formula, symmetry, system, method, remark, result
amorphous Ga-Zn oxide (Ga:Zn = 1:5), -, H on metal at an O vacancy holding one H (charge -1; with two electrons trapped on metals), HSE06 on r2SCAN geometries, "such values missed their lab check, which had only other elements; a learned potential made the glass; some sites may ionize in a larger cell; most sites are probably less stable than at charge +1", size of the quadrupole coupling C_Q of ²H (mean over 6 sites) 0.060 MHz; size of the quadrupole coupling C_Q of ²H (lowest of 6 sites) 0.040 MHz; size of the quadrupole coupling C_Q of ²H (highest of 6 sites) 0.098 MHz; scatter (1σ) of the size of the quadrupole coupling C_Q of ²H (over 6 sites) 0.022 MHz
sinoite (disilicon dinitride oxide), -, Gd substituting for Si, r²SCAN, -, "distance from the Gd atom to its nearest neighbour, O (charge +3) 2.12 Å; displacement of the Gd atom from the lattice site (charge +3) 2.47 Å; distance from the Gd atom to its nearest neighbour, O (charge 0) 2.08 Å; displacement of the Gd atom from the lattice site (charge 0) 0.97 Å; distance from the Gd atom to its nearest neighbour, O (charge -1) 2.09 Å; displacement of the Gd atom from the lattice site (charge -1) 0.42 Å"
Cu (copper), Fm-3m, "pair of substitutional In and Rh atoms on the Cu sublattice, 108-site supercell, 3.55 Å apart, on lattice sites 3.57 Å apart, sharing 4 host neighbours", r²SCAN, -, shortest Rh-Cu distance 2.56 Å; displacement of Rh off the lattice site 0.00 Å
OH-terminated amorphous SiO₂ (4.1 OH nm⁻²), -, "reaction [C2H3O2]* + Zr(NMe2)4 → NMe2* + [C2H3O2]Zr(NMe2)3 (Zr(NMe2)4 = tetrakis(dimethylamido)zirconium) at a full inhibitor layer of acetic acid (bound by AcOH + OH* → C2H3O2* + H2O; 3.4 per nm²), 1.45 nm² cell, gas at 10 Pa", transition-state theory on optB88-vdW//r2SCAN+rVV10, "not checked against measurements; from a constrained structure, not a true saddle; one patch of a glass that a learned potential made; the slab has a lower form; with estimated vibrations", Arrhenius activation energy of the reaction from the adsorbed state (250 °C) 0.31 eV; log10 of the rate constant of the reaction from the adsorbed state in s⁻¹ (250 °C) 10.1; log10 of the reverse rate constant in s⁻¹ (250 °C) 5.2; log10 of the reaction probability per collision (250 °C) -0.8
gas-phase dissociation ZnMe(tBu)⁺ → Zn(tBu)⁺ + CH3, -, -, ωB97M-V//ωB97X-D3(BJ), not checked against measurements, dissociation energy at 0 K 1.84 eV
dissociation of SiH₃Cl* into SiH₂Cl* and H* on Si-terminated hexagonal MoSi₂(10-11), -, -, RPBE//rev-vdW-DF2, not checked against measurements; a pose with a barely broken bond is lower, reaction energy (each species adsorbed separately) -0.57 eV
H interstitial in low-density amorphous InGaZnO₄ (5.53 g/cm³), -, mean over sites, r²SCAN, "a learned potential made the glass; not checked against measurements; leaves out levels buried in the valence band, so may be too shallow; some of its traps are shallow in r2SCAN, and may ionise in a larger cell", "filled Kohn-Sham defect level relative to the conduction band minimum (charge -1, as a hydroxyl beside two trapped electrons) -0.44 eV"
amorphous In-Ga-Zn-O (In:Ga:Zn = 1:1:2), -, "O atom (bonded to 2 Ga and 1 Zn; 2.57 Å from the defect) at an O vacancy holding one H (charge -1; as H on metal; the missing O was bonded to 1 Ga and 2 Zn; nearest metals Ga at 1.8 Å, Zn at 2.0 Å, Zn at 2.6 Å, Zn at 3.2 Å and Zn at 3.7 Å)", HSE06 on r2SCAN geometries, "such values missed their lab check; a learned potential made the glass; it may ionize in a larger cell; metals trap two of the electrons, and in HSE06 such forms are almost never as stable as charge +1; includes a lasting rearrangement of the glass", quadrupole coupling C_Q of ¹⁷O 5.68 MHz
4H-SiC (P63mc) with a substitutional Sb concentration of 3.0×10²¹/cm³ (6.25% of Si lattice sites), -, "periodic array of neutral dopants, site beside 4 C (quasi-cubic), at the undoped r2SCAN lattice, site symmetry 3m, no spin-orbit coupling", TASK on r2SCAN geometries, "the same calculation in HSE06 missed its lab check; another form is close in energy, and other methods may prefer it", optical effective mass along c (undoped host with as many electrons in rigid bands) 1.26 m_e; optical effective mass perpendicular to c (undoped host with as many electrons in rigid bands) 0.376 m_e
gas-phase ion-pair process e⁻ + Sb(SH)₃ → Sb(SH)₂⁺ + SH⁻ + e⁻, -, -, B2GP-PLYP-D3(BJ)//ωB97X-D3(BJ), not checked against measurements, thermochemical threshold energy at 0 K 7.58 eV
gas-phase TS for protolytic formation of SiCl₃OOH from SiCl₄ and H₂O₂ with release of HCl, -, singlet path, ωB97X-D3(BJ), -, Si-Cl distance (breaking bond) 2.54 Å; Si-Cl Mayer bond order (breaking bond) 0.56; H-O distance (breaking bond) 1.14 Å; H-O Mayer bond order (breaking bond) 0.52; Si-O distance (forming bond) 1.79 Å; Si-O Mayer bond order (forming bond) 0.89
formation of the SeO₂⁺/Br⁻ ion pair in electron collisions with free SeO₂Br molecules, -, -, B2GP-PLYP-D3(BJ)//ωB97X-D3(BJ), not checked against measurements, thermochemical threshold energy at 0 K 8.63 eV